PBEsol+D3 predicts that Pb2HgMgP4 [I-4, no. 82] has a Voigt–Reuss–Hill shear modulus of 23.71 GPa, a Hill-averaged Young's modulus of 63.21 GPa, a c11 of 81.33 GPa, a c12 of 56.54 GPa, a c13 of 52.19 GPa and a c33 of 83.66 GPa.
PBEsol gives Mn5In2Al [I4/mmm] a Voigt–Reuss–Hill shear modulus of 68.60 GPa, a Hill-averaged Young's modulus of 177.2 GPa, a c11 of 219.6 GPa, a c12 of 113.0 GPa, a c13 of 108.9 GPa and a c33 of 183.3 GPa.